First-principles data

According to transition-state theory with Eckart tunneling on CCSD(T)//ωB97X-D3(BJ), the gas-phase proton-transfer reaction TaH3(CH3O)2 + H2 → TaH4(CH3O) + CH3OH (remark: the same calculation in ωB97M-V missed its lab check on rates; its basis overbinds saddles with such heavy atoms, so the barrier is probably too low) has a log₁₀ of the rate coefficient in cm³ molecule⁻¹ s⁻¹ at 100 °C in the high-pressure limit of -36.4, a log₁₀ of the rate coefficient in cm³ molecule⁻¹ s⁻¹ at 200 °C in the high-pressure limit of -30.1, a log₁₀ of the rate coefficient in cm³ molecule⁻¹ s⁻¹ at 300 °C in the high-pressure limit of -26.1 and a log₁₀ of the rate coefficient in cm³ molecule⁻¹ s⁻¹ at 400 °C in the high-pressure limit of -23.7.

At the transition-state theory with Eckart tunneling on r2SCAN-D4//ωB97X-D3(BJ) level, the gas-phase ligand exchange Mo(CH3)3Cl2 + Al(CH3)3 → Mo(CH3)4Cl + Al(CH3)2Cl (remark: not checked against measurements; a lower saddle may exist; overstated, as the saddle lies below the reactants) shows a log₁₀ of the rate coefficient in cm³ molecule⁻¹ s⁻¹ at 100 °C in the high-pressure limit of -14.7, a log₁₀ of the rate coefficient in cm³ molecule⁻¹ s⁻¹ at 200 °C in the high-pressure limit of -14.8, a log₁₀ of the rate coefficient in cm³ molecule⁻¹ s⁻¹ at 300 °C in the high-pressure limit of -14.7 and a log₁₀ of the rate coefficient in cm³ molecule⁻¹ s⁻¹ at 400 °C in the high-pressure limit of -14.7.

At the transition-state theory with Eckart tunneling on r2SCAN-D4//ωB97X-D3(BJ) level, the gas-phase abstraction Ti(CH3)2Cp2 + O → Ti(CH2)(CH3)Cp2 + OH (remark: not checked against measurements) shows a log₁₀ of the rate coefficient in cm³ molecule⁻¹ s⁻¹ at 100 °C in the high-pressure limit of -9.2, a log₁₀ of the rate coefficient in cm³ molecule⁻¹ s⁻¹ at 200 °C in the high-pressure limit of -9.2, a log₁₀ of the rate coefficient in cm³ molecule⁻¹ s⁻¹ at 300 °C in the high-pressure limit of -9.2 and a log₁₀ of the rate coefficient in cm³ molecule⁻¹ s⁻¹ at 400 °C in the high-pressure limit of -9.2.

According to transition-state theory with Eckart tunneling on CCSD(T)//ωB97X-D3(BJ), the bimolecular gas-phase exchange NbH3F2 + SiH4 → NbH4F + SiH3F (remark: not checked against measurements; its basis overbinds saddles with such heavy atoms, so the barrier is probably too low) has a log₁₀ of the rate coefficient in cm³ molecule⁻¹ s⁻¹ at 100 °C in the high-pressure limit of -26.2, a log₁₀ of the rate coefficient in cm³ molecule⁻¹ s⁻¹ at 200 °C in the high-pressure limit of -23.5, a log₁₀ of the rate coefficient in cm³ molecule⁻¹ s⁻¹ at 300 °C in the high-pressure limit of -21.7 and a log₁₀ of the rate coefficient in cm³ molecule⁻¹ s⁻¹ at 400 °C in the high-pressure limit of -20.5.

According to transition-state theory with Eckart tunneling on PW6B95-D3(BJ)//ωB97X-D3(BJ), the gas-phase proton-transfer reaction SiHClI2 + HI → SiHI3 + HCl (remark: the same calculation in ωB97M-V missed its lab check on rates) has a log₁₀ of the rate coefficient in cm³ molecule⁻¹ s⁻¹ at 100 °C in the high-pressure limit of -35.6, a log₁₀ of the rate coefficient in cm³ molecule⁻¹ s⁻¹ at 200 °C in the high-pressure limit of -30.9, a log₁₀ of the rate coefficient in cm³ molecule⁻¹ s⁻¹ at 300 °C in the high-pressure limit of -27.8 and a log₁₀ of the rate coefficient in cm³ molecule⁻¹ s⁻¹ at 400 °C in the high-pressure limit of -25.6.

At the transition-state theory with Eckart tunneling on PW6B95-D3(BJ)//ωB97X-D3(BJ) level, the vapor-phase conversion of YCl3 and CH3 into YCl2 and CH3Cl by an abstraction mechanism (remark: not checked against measurements) shows a log₁₀ of the rate coefficient in cm³ molecule⁻¹ s⁻¹ at 100 °C in the high-pressure limit of -30.6, a log₁₀ of the rate coefficient in cm³ molecule⁻¹ s⁻¹ at 200 °C in the high-pressure limit of -26.1, a log₁₀ of the rate coefficient in cm³ molecule⁻¹ s⁻¹ at 300 °C in the high-pressure limit of -23.4 and a log₁₀ of the rate coefficient in cm³ molecule⁻¹ s⁻¹ at 400 °C in the high-pressure limit of -21.7.

At the transition-state theory with Eckart tunneling on PBE0-D3(BJ)//ωB97X-D3(BJ) level, the gas-phase protolysis MoHCp(CO)3 + N2H4 → Mo(NH2NH)Cp(CO)3 + H2 (remark: the same calculation in ωB97M-V missed its lab check on rates; part of the path wasn't followed, so the barrier may be higher) shows a log₁₀ of the rate coefficient in cm³ molecule⁻¹ s⁻¹ at 100 °C in the high-pressure limit of -47.2, a log₁₀ of the rate coefficient in cm³ molecule⁻¹ s⁻¹ at 200 °C in the high-pressure limit of -40.2, a log₁₀ of the rate coefficient in cm³ molecule⁻¹ s⁻¹ at 300 °C in the high-pressure limit of -35.6 and a log₁₀ of the rate coefficient in cm³ molecule⁻¹ s⁻¹ at 400 °C in the high-pressure limit of -32.3.

According to transition-state theory with Eckart tunneling on PBE0-D3(BJ)//ωB97X-D3(BJ), the bimolecular gas-phase insertion step SiCl2 + CuI → Cu(SiCl2I) (remark: the same calculation in ωB97M-V missed its lab check on rates; in ωB97M-V at 300 °C it's limited by collisions, so only an upper bound; overstated, as the saddle lies below the reactants; may be far slower at low pressure) has a log₁₀ of the rate coefficient in cm³ molecule⁻¹ s⁻¹ at 100 °C in the high-pressure limit of -9.6, a log₁₀ of the rate coefficient in cm³ molecule⁻¹ s⁻¹ at 200 °C in the high-pressure limit of -9.5, a log₁₀ of the rate coefficient in cm³ molecule⁻¹ s⁻¹ at 300 °C in the high-pressure limit of -9.5 and a log₁₀ of the rate coefficient in cm³ molecule⁻¹ s⁻¹ at 400 °C in the high-pressure limit of -9.4.

At the transition-state theory with Eckart tunneling on r2SCAN-D4//ωB97X-D3(BJ) level, the gas-phase proton-transfer reaction WBr5 + HCOOH → W(HCOO)Br4 + HBr (remark: the same calculation in ωB97M-V missed its lab check on rates; strong spin-orbit coupling is left out) shows a log₁₀ of the rate coefficient in cm³ molecule⁻¹ s⁻¹ at 100 °C in the high-pressure limit of -15.9, a log₁₀ of the rate coefficient in cm³ molecule⁻¹ s⁻¹ at 200 °C in the high-pressure limit of -15.6, a log₁₀ of the rate coefficient in cm³ molecule⁻¹ s⁻¹ at 300 °C in the high-pressure limit of -15.4 and a log₁₀ of the rate coefficient in cm³ molecule⁻¹ s⁻¹ at 400 °C in the high-pressure limit of -15.2.

At the transition-state theory with Eckart tunneling on ωB97M-V//ωB97X-D3(BJ) level, the gas-phase ligand exchange GeCl2(CH3)2 + Al(CH3)3 → GeCl(CH3)3 + Al(CH3)2Cl (remark: not checked against measurements) shows a log₁₀ of the rate coefficient in cm³ molecule⁻¹ s⁻¹ at 100 °C in the high-pressure limit of -24.5, a log₁₀ of the rate coefficient in cm³ molecule⁻¹ s⁻¹ at 200 °C in the high-pressure limit of -22.6, a log₁₀ of the rate coefficient in cm³ molecule⁻¹ s⁻¹ at 300 °C in the high-pressure limit of -21.3 and a log₁₀ of the rate coefficient in cm³ molecule⁻¹ s⁻¹ at 400 °C in the high-pressure limit of -20.4.

According to transition-state theory with Eckart tunneling on PBE0-D3(BJ)//ωB97X-D3(BJ) (ωB97X-V for some structures), the gas-phase abstraction Ru(CH2CHCHCH2)(PhEt) + O → Ru(cyclo[C(CHCH3)CHCHCHCHCH])(CH2CHCHCH2) + OH (PhEt: ethylbenzene) (remark: not checked against measurements; in ωB97M-V at 300 °C it's limited by collisions, so only an upper bound; overstated, as the saddle lies below the reactants; the pair may be trapped as a complex) has a log₁₀ of the rate coefficient in cm³ molecule⁻¹ s⁻¹ at 100 °C in the high-pressure limit of -9.2, a log₁₀ of the rate coefficient in cm³ molecule⁻¹ s⁻¹ at 200 °C in the high-pressure limit of -9.2, a log₁₀ of the rate coefficient in cm³ molecule⁻¹ s⁻¹ at 300 °C in the high-pressure limit of -9.2 and a log₁₀ of the rate coefficient in cm³ molecule⁻¹ s⁻¹ at 400 °C in the high-pressure limit of -9.1.

At the transition-state theory with Eckart tunneling on PW6B95-D3(BJ)//ωB97X-D3(BJ) level, the gas-phase insertion Pt(MeCp)(CH3)3 + GeH2 → Pt(GeH2CH3)(MeCp)(CH3)2 (remark: the same calculation in ωB97M-V missed its lab check on rates; part of the path wasn't followed, so the barrier may be higher; overstated, as the saddle lies below the reactants; may be far slower at low pressure) shows a log₁₀ of the rate coefficient in cm³ molecule⁻¹ s⁻¹ at 100 °C in the high-pressure limit of -12.9, a log₁₀ of the rate coefficient in cm³ molecule⁻¹ s⁻¹ at 200 °C in the high-pressure limit of -13.2, a log₁₀ of the rate coefficient in cm³ molecule⁻¹ s⁻¹ at 300 °C in the high-pressure limit of -13.3 and a log₁₀ of the rate coefficient in cm³ molecule⁻¹ s⁻¹ at 400 °C in the high-pressure limit of -13.4.

According to transition-state theory with Eckart tunneling on PBE0-D3(BJ)//ωB97X-D3(BJ), the gas-phase proton-transfer reaction MoF5 + H2O2 → Mo(OOH)F4 + HF (remark: the same calculation in ωB97M-V missed its lab check on rates) has a log₁₀ of the rate coefficient in cm³ molecule⁻¹ s⁻¹ at 100 °C in the high-pressure limit of -14.4, a log₁₀ of the rate coefficient in cm³ molecule⁻¹ s⁻¹ at 200 °C in the high-pressure limit of -14.4, a log₁₀ of the rate coefficient in cm³ molecule⁻¹ s⁻¹ at 300 °C in the high-pressure limit of -14.4 and a log₁₀ of the rate coefficient in cm³ molecule⁻¹ s⁻¹ at 400 °C in the high-pressure limit of -14.4.

According to transition-state theory with Eckart tunneling on r2SCAN-D4//ωB97X-D3(BJ), the gas-phase protolysis HfI4 + HN(CH3)2 → Hf(N(CH3)2)I3 + HI (remark: the same calculation in ωB97M-V missed its lab check on rates) has a log₁₀ of the rate coefficient in cm³ molecule⁻¹ s⁻¹ at 100 °C in the high-pressure limit of -20.4, a log₁₀ of the rate coefficient in cm³ molecule⁻¹ s⁻¹ at 200 °C in the high-pressure limit of -19.0, a log₁₀ of the rate coefficient in cm³ molecule⁻¹ s⁻¹ at 300 °C in the high-pressure limit of -18.1 and a log₁₀ of the rate coefficient in cm³ molecule⁻¹ s⁻¹ at 400 °C in the high-pressure limit of -17.4.

According to transition-state theory with Eckart tunneling on CCSD(T)//ωB97X-D3(BJ), the gas-phase proton-transfer reaction TiI4 + CH3SH → Ti(CH3S)I3 + HI (remark: the same calculation in ωB97M-V missed its lab check on rates; its basis overbinds saddles with such heavy atoms, so the barrier is probably too low) has a log₁₀ of the rate coefficient in cm³ molecule⁻¹ s⁻¹ at 100 °C in the high-pressure limit of -24.8, a log₁₀ of the rate coefficient in cm³ molecule⁻¹ s⁻¹ at 200 °C in the high-pressure limit of -22.4, a log₁₀ of the rate coefficient in cm³ molecule⁻¹ s⁻¹ at 300 °C in the high-pressure limit of -20.8 and a log₁₀ of the rate coefficient in cm³ molecule⁻¹ s⁻¹ at 400 °C in the high-pressure limit of -19.7.

According to transition-state theory with Eckart tunneling on PW6B95-D3(BJ)//ωB97X-D3(BJ), the gas-phase abstraction MoH2(EtCp)2 + H → MoH2(cyclo[C(CHCH3)CHCHCHCH])(EtCp) + H2 (remark: not checked against measurements) has a log₁₀ of the rate coefficient in cm³ molecule⁻¹ s⁻¹ at 100 °C in the high-pressure limit of -13.1, a log₁₀ of the rate coefficient in cm³ molecule⁻¹ s⁻¹ at 200 °C in the high-pressure limit of -12.7, a log₁₀ of the rate coefficient in cm³ molecule⁻¹ s⁻¹ at 300 °C in the high-pressure limit of -12.3 and a log₁₀ of the rate coefficient in cm³ molecule⁻¹ s⁻¹ at 400 °C in the high-pressure limit of -12.1.

At the transition-state theory with Eckart tunneling on PW6B95-D3(BJ)//ωB97X-D3(BJ) level, the vapor-phase reaction of the amidinate Rh(Me-amd)(CO)2 with CH3OH yielding RhH(Me-amd)(CH3O)(CO)2 (Me-amd: N,N'-dimethylacetamidinate) (remark: the same calculation in ωB97M-V missed its lab check on rates; may be far slower at low pressure) shows a log₁₀ of the rate coefficient in cm³ molecule⁻¹ s⁻¹ at 100 °C in the high-pressure limit of -39.9, a log₁₀ of the rate coefficient in cm³ molecule⁻¹ s⁻¹ at 200 °C in the high-pressure limit of -34.6, a log₁₀ of the rate coefficient in cm³ molecule⁻¹ s⁻¹ at 300 °C in the high-pressure limit of -31.1 and a log₁₀ of the rate coefficient in cm³ molecule⁻¹ s⁻¹ at 400 °C in the high-pressure limit of -28.6.

At the transition-state theory with Eckart tunneling on PW6B95-D3(BJ)//ωB97X-D3(BJ) level, the gas-phase protolysis SiH(N(CH3)2)3 + HCl → SiHCl(N(CH3)2)2 + HN(CH3)2 (remark: the same calculation in ωB97M-V missed its lab check on rates; overstated, as the saddle lies below the reactants) shows a log₁₀ of the rate coefficient in cm³ molecule⁻¹ s⁻¹ at 100 °C in the high-pressure limit of -14.8, a log₁₀ of the rate coefficient in cm³ molecule⁻¹ s⁻¹ at 200 °C in the high-pressure limit of -14.6, a log₁₀ of the rate coefficient in cm³ molecule⁻¹ s⁻¹ at 300 °C in the high-pressure limit of -14.5 and a log₁₀ of the rate coefficient in cm³ molecule⁻¹ s⁻¹ at 400 °C in the high-pressure limit of -14.4.

According to transition-state theory with Eckart tunneling on r2SCAN-D4//ωB97X-D3(BJ), the formation of Mo(N(CH3)2)3(SiHCl2) and HN(CH3)2 from Mo(N(CH3)2)4 and SiH2Cl2 in the gas phase (remark: not checked against measurements; part of the path wasn't followed, so the barrier may be higher) has a log₁₀ of the rate coefficient in cm³ molecule⁻¹ s⁻¹ at 100 °C in the high-pressure limit of -29.0, a log₁₀ of the rate coefficient in cm³ molecule⁻¹ s⁻¹ at 200 °C in the high-pressure limit of -26.0, a log₁₀ of the rate coefficient in cm³ molecule⁻¹ s⁻¹ at 300 °C in the high-pressure limit of -24.1 and a log₁₀ of the rate coefficient in cm³ molecule⁻¹ s⁻¹ at 400 °C in the high-pressure limit of -22.7.

At the transition-state theory with Eckart tunneling on PBE0-D3(BJ)//ωB97X-D3(BJ) level, the gas-phase ligand exchange AlH(CH3)Cl + SiH4 → AlH2Cl + SiH3CH3 (remark: not checked against measurements) shows a log₁₀ of the rate coefficient in cm³ molecule⁻¹ s⁻¹ at 100 °C in the high-pressure limit of -26.6, a log₁₀ of the rate coefficient in cm³ molecule⁻¹ s⁻¹ at 200 °C in the high-pressure limit of -23.9, a log₁₀ of the rate coefficient in cm³ molecule⁻¹ s⁻¹ at 300 °C in the high-pressure limit of -22.2 and a log₁₀ of the rate coefficient in cm³ molecule⁻¹ s⁻¹ at 400 °C in the high-pressure limit of -20.9.

According to transition-state theory with Eckart tunneling on r2SCAN-D4//ωB97X-D3(BJ), the gas-phase protolysis Ru(CH2CHCH2)2(cod) + HCl → Ru(CH2CHCH2)(cod)Cl + CH3CHCH2 (cod: 1,5-cyclooctadiene) (remark: the same calculation in ωB97M-V missed its lab check on rates) has a log₁₀ of the rate coefficient in cm³ molecule⁻¹ s⁻¹ at 100 °C in the high-pressure limit of -22.2, a log₁₀ of the rate coefficient in cm³ molecule⁻¹ s⁻¹ at 200 °C in the high-pressure limit of -20.1, a log₁₀ of the rate coefficient in cm³ molecule⁻¹ s⁻¹ at 300 °C in the high-pressure limit of -18.8 and a log₁₀ of the rate coefficient in cm³ molecule⁻¹ s⁻¹ at 400 °C in the high-pressure limit of -17.9.

At the transition-state theory with Eckart tunneling on PBE0-D3(BJ)//ωB97X-D3(BJ) (ωB97X-V for some structures) level, the gas-phase ligand exchange WF6 + In(CH3)3 → W(CH3)F5 + In(CH3)2F (remark: not checked against measurements) shows a log₁₀ of the rate coefficient in cm³ molecule⁻¹ s⁻¹ at 100 °C in the high-pressure limit of -23.4, a log₁₀ of the rate coefficient in cm³ molecule⁻¹ s⁻¹ at 200 °C in the high-pressure limit of -21.7, a log₁₀ of the rate coefficient in cm³ molecule⁻¹ s⁻¹ at 300 °C in the high-pressure limit of -20.6 and a log₁₀ of the rate coefficient in cm³ molecule⁻¹ s⁻¹ at 400 °C in the high-pressure limit of -19.8.

According to transition-state theory with Eckart tunneling on ωB97M-V//ωB97X-D3(BJ), the gas-phase proton-transfer reaction WO2Cl2 + CH3CH2OH → WO2(CH3CH2O)Cl + HCl (remark: this method missed its lab check on rates) has a log₁₀ of the rate coefficient in cm³ molecule⁻¹ s⁻¹ at 100 °C in the high-pressure limit of -17.1, a log₁₀ of the rate coefficient in cm³ molecule⁻¹ s⁻¹ at 200 °C in the high-pressure limit of -16.7, a log₁₀ of the rate coefficient in cm³ molecule⁻¹ s⁻¹ at 300 °C in the high-pressure limit of -16.4 and a log₁₀ of the rate coefficient in cm³ molecule⁻¹ s⁻¹ at 400 °C in the high-pressure limit of -16.1.

According to transition-state theory with Eckart tunneling on PBE0-D3(BJ)//ωB97X-D3(BJ), the abstraction W(CH3)6(g) + H(g) → W(CH2)(CH3)5(g) + H2(g) (remark: not checked against measurements) has a log₁₀ of the rate coefficient in cm³ molecule⁻¹ s⁻¹ at 100 °C in the high-pressure limit of -11.8, a log₁₀ of the rate coefficient in cm³ molecule⁻¹ s⁻¹ at 200 °C in the high-pressure limit of -11.5, a log₁₀ of the rate coefficient in cm³ molecule⁻¹ s⁻¹ at 300 °C in the high-pressure limit of -11.3 and a log₁₀ of the rate coefficient in cm³ molecule⁻¹ s⁻¹ at 400 °C in the high-pressure limit of -11.1.